DFT results

Crystal  Symmetry  Functional  Remark  Result  expt.
PbFCl-type EuOCl  P4/nmm  r2SCAN+rVV10  the magnetic order is undecided  largest atom-resolved magnetic moment 5.99 μB; μ0M 1.33 T; magnitude of the spin polarisation of the Fermi-level density of states 100 %; energy of the lowest non-ferromagnetic order relative to the ferromagnetic state 1 meV per magnetic atom  -
BaMnZnP2  P4/nmm  r2SCAN  -  largest atom-resolved magnetic moment 3.70 μB; μ0M 0.00 T  -
Yb₄Sn₂O  I4/mmm  r2SCAN  the magnetic order is undecided  largest atom-resolved magnetic moment 0.32 μB; μ0M 0.00 T; magnitude of the spin polarisation of the Fermi-level density of states 0.0 %; energy of the lowest non-ferromagnetic order relative to the ferromagnetic state -6 meV per magnetic atom  -
EuBi2O4  C2/m  r2SCAN+rVV10  the magnetic order is undecided  largest atom-resolved magnetic moment 6.45 μB; μ0M 0.63 T; magnitude of the spin polarisation of the Fermi-level density of states 75 %; energy of the lowest non-ferromagnetic order relative to the ferromagnetic state 0.0 meV per magnetic atom  -
Cr₄F₁₁  C2/c  r2SCAN+U  -  largest atom-resolved magnetic moment 2.83 μB; μ0M 0.00 T; energy of the lowest non-ferromagnetic order relative to the ferromagnetic state -75 meV per magnetic atom  -
Fe2O3  Cc  PBE  -  largest atom-resolved magnetic moment 3.13 μB; μ0M 0.00 T; energy of the lowest non-ferromagnetic order relative to the ferromagnetic state -683 meV per magnetic atom  Fe2O3 (α, corundum, R-3c): ordered moment 5 μB (for Fe); Fe2O3 (γ, maghemite, spinel, Fd-3m): saturation magnetisation 0.503 T (298 K, approximate, bulk value)
AlCr₃S₆  Pna2₁  r2SCAN  -  largest atom-resolved magnetic moment 2.79 μB; μ0M 0.58 T; energy of the lowest non-ferromagnetic order relative to the ferromagnetic state 16 meV per magnetic atom  -
Mn3Pd2F10  P42/mnm  r2SCAN+U  -  largest atom-resolved magnetic moment 4.22 μB; μ0M 0.00 T; energy of the lowest non-ferromagnetic order relative to the ferromagnetic state -73 meV per magnetic atom  -